{"formula": "monoclinic C6H4BCl3N2Se", "sg": "C2/m", "case": "at 4.5 GPa", "xc": "LDA", "remark": "doubtful", "conduction-band effective mass [m_e]": 2.56}